First-principles data

indium zinc oxide (amorphous, 2 In per 1 Zn), In atom (bonded to 6 O at 2.10 to 2.28 Å), no defects, quench #6 by LAK on r²SCAN geometries (remark: such values missed their lab check, which had only other elements; a learned potential made the glass) => ¹¹⁵In quadrupolar coupling constant C_Q 87 MHz
C₂H₄/α-cristobalite SiO₂(101) with 4.9 F nm⁻², associative (non-dissociative) adsorption at 0.61 nm⁻² by rev-vdW-DF2//r²SCAN+rVV10 (remark: not checked against measurements) => energy of adsorption, negative when adsorption is favorable -0.21 eV
amorphous Hf2Si2O5N2, reaction Hf-N + H2 → Hf-H + H-N of one molecule with one Hf-N bond, at one 2.41 Å bond picked as typical, with the attacked Hf bonded to 5 O and 3 N, and the leaving N to 2 Si and 2 Hf at angles of 90°, 97° and 129° to the bond by PBE0-D3(BJ) on r²SCAN+rVV10 geometries (remark: the same calculation in r2SCAN+rVV10 missed its lab check on reaction energies; a learned potential made the glass; other bonds change too; the search is unsure in glasses with a metal; the attacked bond doesn't fully break; the search may have missed a lower form; the product is barely a minimum) => energy of reaction from the separated gas molecule and glass, negative when energetically favored 2.25 eV
zincblende ZnSe, Li_Zn–Hᵢ, charge 0, atom: Se with 1 H at 1.47 Å and 3 Zn at 2.52 Å, 1.5 Å from the defect by r²SCAN => ground-state Bader charge of Se -0.33 e, Bader charge difference Δq of Se (defective minus pristine crystal) 0.47 e
RhSi [No. 62], helium trapped by the rhodium vacancy, He coordination: 6 Si + 4 Rh by r²SCAN (remark: rough, from a coarse k-mesh) => relaxation volume ΔV_rel -0.1 Å3
N in-diffusion at Si-terminated tetragonal WSi₂(112), θ_N = 9.7 nm⁻² (8 atoms/cell), least-bound adatom, IS: lowest on-surface minimum, FS: lowest subsurface minimum at depth ≤ 2.15 Å, rest of the adlayer still adsorbed by rev-vdW-DF2 + harmonic transition-state theory (remark: not checked against measurements; the layer reconstructs the surface, and other reconstructions may be lower; metastable, as a structure with one of the layer's atoms under the surface lies lower; the highest saddle may be that of a move along the surface) => decadic logarithm of the 200 °C rate coefficient in s⁻¹ -1.2, decadic logarithm of the 300 °C rate coefficient in s⁻¹ 1.3, decadic logarithm of the 400 °C rate coefficient in s⁻¹ 3.1
β-Si₃N₄(0001) with NH₂ and NH coverages of 6.0 and 6.0 nm⁻², band of the rock of CH3 bonded to Si (the higher in wavenumber of 2 such; 2 modes per cell) at the reacting site after the step N-H* + SiMe3(NMe2) → N-SiMe2(NMe2)* + CH4, computational cell 1.5 nm² in area by GGA-PBEsol (remark: not checked against measurements; the product may have lower forms; rough, from few k-points) => integrated IR absorption intensity per cell, summed over both in-plane polarisations 250 km/mol
otherwise Cl-terminated Si(001)-(2×1), reaction I* + H* → HI(g) (recombinative desorption) at the two atoms of one dimer (Ge-I and Ge-H), simulation box cross-sectional area: 2.36 nm2 by r²SCAN+rVV10 (remark: this method missed its lab check on barriers) => energy barrier 1.72 eV, reverse barrier from the adsorbed products 0.10 eV, effective activation barrier E_eff (maximum height of any state above any preceding state, desorption included) 2.38 eV